Computed values

## tetragonal NbAlBa₂O₆ in P4/mmm, #123
PBEsol results
remark: doubtful
electron effective mass m*: 0.41 m_e

## tetragonal Na₂Cs₃Cl₅ in P4/mmm, #123
PBE results
electron effective mass m*: 0.44 m_e